Calculated properties

At the harmonic transition-state theory on r2SCAN+rVV10//rev-vdW-DF2 level, CH3CH2OH* → CH3CHOH* + H* on Mo(110) precovered with 10.7 F/nm² (simulation cell of 1.12 nm² in the surface plane) (remark: the same calculation in rev-vdW-DF2 missed its lab check on clean surfaces' barriers; the layer rearranges into a higher form than its reference, and a lower one may exist; the layer has a lower arrangement that the search missed; the barrier may be too high, as the path starts above the reactants' lowest state) shows a base-10 logarithm of the per-site reverse rate constant in s⁻¹ at 300 °C and unit coverages of 3.9. At the harmonic transition-state theory on rev-vdW-DF2 level, the step in which adsorbed MoF6 and adsorbed SiI3 react to give adsorbed MoF5 and adsorbed SiFI3 on Si-terminated tetragonal MoSi2(112) (remark: this method missed its lab check on barriers; an adsorbate has partly split; only an estimate, as no saddle converged; further bonds break past the saddle) shows a base-10 logarithm of the per-site reverse rate constant in s⁻¹ at 300 °C and unit coverages of -6.9. At the harmonic transition-state theory on RPBE//rev-vdW-DF2 level, the reaction SiH4* → SiH3* + H* on Si-terminated C54-TiSi2(111) precovered with 4.4 CH3CH(CH3)O per nm² (1.36 nm² cell) (remark: the surface itself rearranges; an adsorbed state may be short-lived; the layer has a lower arrangement that the search missed; counts from the reactant's rearranged layer; the top may be too high, as its layer is in a higher form than the reactant's; the search may have missed a lower arrangement of the layer) shows a base-10 logarithm of the per-site reverse rate constant in s⁻¹ at 300 °C and unit coverages of 8.0. According to harmonic transition-state theory on rev-vdW-DF2, N2_ad → 2 N_ad on Rh(111) with a preadsorbed O layer of 9.9 atoms nm⁻² (simulation cell of 1.01 nm² in the surface plane) (remark: this method missed its lab check on clean surfaces' barriers; the layer rearranges into a higher form than its reference, and a lower one may exist; the barrier may be too high, as the path starts above the reactants' lowest state; the search may have missed a lower arrangement of the layer) has a base-10 logarithm of the per-site reverse rate constant in s⁻¹ at 300 °C and unit coverages of 1.6. At the harmonic transition-state theory on rev-vdW-DF2 level, CHCHCHC* dissociation into CHCHC* and CH* on O-precovered Ru(0001) (11.8 O/nm²) (simulation cell of 1.02 nm² in the surface plane) (remark: this method missed its lab check on clean surfaces' barriers; the layer rearranges into a higher form than its reference, and a lower one may exist) shows a base-10 logarithm of the per-site reverse rate constant in s⁻¹ at 300 °C and unit coverages of 5.8.